## PtHfS<sub>3</sub>Te (P3m1, no. 156)
rVV10 results
remark: without LO-TO splitting
top zone-centre optical mode: 300 cm-1

## Cd<sub>3</sub>LiTlO<sub>4</sub> (Cm, no. 8)
DFT (LDA) results
electron band mass: 0.55 m_0

## D03 GaFe<sub>3</sub>, shear strain of +4.5% between the [001] and [110] directions
PBEsol+DMFT results
maximum dynamically screened moment of a d shell in the paramagnetic state: 2.345 Bohr magnetons
maximum instantaneous local moment of a d shell: 2.626 Bohr magnetons

## Ti<sub>3</sub>Zr<sub>3</sub>Ge<sub>2</sub>P (P-62m, no. 189)
r²SCAN+SOC results
mean density of states in a window of roughly ±0.2 eV centred on E<sub>F</sub>: 0.324 states/eV per atom

## Zn<sub>5</sub>CdS<sub>5</sub>Se (P3m1, no. 156)
DFT-PBEsol results
θ<sub>D</sub> from the mean sound velocity: 308.4 K

## CaAl (Cmcm)
DFT-r2SCAN results
remark: doubtful: it relaxed to a cell whose proportions differ from the given one's by over 8%
theoretical electronic band gap: 0.00 eV

## Ni<sub>4</sub>Hf (I4/m, no. 87)
MACE-MPA-0 (machine-learned potential) results
incompressibility: 151 GPa

## LaAuCdSb2 (P3m1)
PET-MAD-S 1.6 (machine-learned potential) results
C44: 16.97 GPa
ν (Hill average): 0.298
polycrystalline longitudinal elastic wave velocity v<sub>l</sub>: 3.237 km/s
v<sub>t</sub> (polycrystal): 1.736 km/s
θ<sub>D</sub> from the mean sound velocity: 186.3 K

## VNi2Si2 (I4/mmm)
r²SCAN+SOC results
total magnetic moment per atom: 0.22 Bohr magnetons per atom

## SiBr4 (I-42m), at 4 GPa
evGW@r²SCAN results
theoretical electronic band gap: 6.89 eV

## IrRh<sub>2</sub>V (Ama2, no. 40)
vdW-DF-cx results
remark: doubtful: it includes the strain energy of another functional's geometry
ΔH<sub>f</sub>: -0.45 eV per atom

## InOsO<sub>4</sub> (P2<sub>1</sub>/c, no. 14)
DFT-r2SCAN results
total magnetic moment per atom: 0.40 Bohr magnetons per atom